Simulation summary

(100) MgY2Ga2 surface in P4/mbm, slab thickness = 14.6 Å; PET-OMAD-S (machine-learned potential); E_surf 1.26 J m-2
Co2Ni3 in I4/mmm, (110) surface, 3.4 Å film; SevenNet-l3i5 (machine-learned potential); E_surf 1.99 J m-2